* gaseous YCp2Br, name: bromobis(cyclopentadienyl)yttrium: ωB97X-D3(BJ) shortest Y-C distance (center to ligand) 2.591 Å, longest Y-C distance (center to ligand) 2.603 Å, Y-Br distance 2.644 Å, smallest Br-Y-Cp angle 113 degrees, largest Br-Y-Cp angle 114 degrees, Cp-Y-Cp angle 133 degrees